Calculated properties

Q: What does r²SCAN give for the (10-10) Hf5BSb3 surface [#193]?
A: The work function φ is 4.09 eV.

Task: estimate the r²SCAN result for the (10-12) LaAl2 surface [#191].
Answer: work function φ 3.10 eV

Task: estimate the GGA-PBEsol result for the (010) VCoAl surface [#63] (spin polarisation off).
Answer: work function φ 4.87 eV

Task: estimate the r²SCAN result for the (21-30) Ti10GeSb6 surface [#162].
Answer: work function φ 4.29 eV

Task: estimate the r²SCAN result for the (013) ZrVW surface [#74].
Answer: work function φ 3.83 eV

Q: What does r²SCAN give for the (110) Ca2Zn5Si surface [#63]?
A: The work function φ is 3.04 eV.

Task: estimate the r²SCAN result for the (121) Ca3Cu3Ga8 surface [#71].
Answer: work function φ 3.82 eV

Task: estimate the GGA-PBEsol result for the (107) surface of SrZnBi2 [I4/mmm].
Answer: work function φ 3.51 eV